{"compound": "α-cristobalite SiO2(101) with 4.9 Q³ silanols/nm²", "system": "C atom (in C7H11HfO2; bonded to 3 H and C) of the adsorbed product of the step O-Hf(MeCp)2(OMe)* + H2O → O-Hf(MeCp)(OH)(OMe)* + MeCpH (earlier: Hf(MeCp)2Me(OMe) binds at O-H and loses Me as CH4), surface coverage 0.61 nm⁻²", "method": "r²SCAN ΔSCF on r²SCAN+rVV10 geometries", "remark": "not checked against measurements; the product may have lower forms", "core-level C 1s binding-energy shift (relative to C bonded to 3 H and C in gaseous Hf(MeCp)2Me(OMe)) [eV]": 0.16}
{"compound": "OH-terminated m-HfO2(-111) (terminal OH: 2.3 nm⁻², bridging OH: 2.3 nm⁻²)", "system": "C atom (bonded to 3 F and C; one of 2 alike) of intact adsorbed hexafluoroacetylacetone (enol), surface coverage 0.76 nm⁻²", "method": "HSE06 ΔSCF on r²SCAN+rVV10 geometries", "remark": "not checked against measurements; at best metastable, as a reacted form is lower; a bond of the surface opens", "ΔBE(C 1s) relative to the C bonded to 3 F and C in gaseous hfacH, average of 2 such atoms [eV]": -1.42}